First-principles data

tetragonal Rb2CF6 [P-4, no. 81]
functional: DFT (r2SCAN)
volume per atom: 18.1 Å3/atom

Cs3ScAs2 [Ibam]
functional: r2SCAN+rVV10
ΔEf: -0.87 eV/atom

tetragonal YCuOSe [P4/nmm, no. 129]
functional: r2SCAN+rVV10
ΔEf: -2.22 eV/atom

CaBeSi [P63/mmc], (0001) surface
functional: DFT (r2SCAN)
WF: 1.67 eV

trigonal KCaPO4 [P3m1, no. 156]
functional: r2SCAN+U, scaled to measurement
Mn²⁺ emission energy (r2SCAN+U): 2.13 eV

tetragonal SrCu2Si2 (strontium copper silicide) [I4/mmm, no. 139]
functional: DFT (r2SCAN)
magnetic moment: 0.00 μB per atom

crystal of GaAs grown at anion share 0.05 and a temperature of 800 °C, with magnesium doping of 10^16.5 per cm³
functional: VASP (PBEsol)
log₁₀ of the free-hole density nh in cm⁻³: 17.18
common logarithm of the compensating charge per cubic centimetre: 12.37
decimal logarithm of the solubility in atoms per cubic centimetre: 19.35
supersaturation (μ − μ_sat): -0.747 eV

TlBi(PO4)2 [I-4], (001) surface
functional: r2SCAN+rVV10
ionisation energy I at the semilocal level: 7.73 eV
semilocal EA: 6.11 eV